Within DFT-r2SCAN, As in Si(001) under +3.8% strain exposed to Ga at Δμ_Ga = −0.9 eV is found to have a surface energy σ of 1.39 J/m2, a chemical potential for surface clearing of -0.462 eV, a distance in Δμ to the closest phase boundary of 0.44 eV and an energy of the segregated relative to the unsegregated state of -1.46 eV.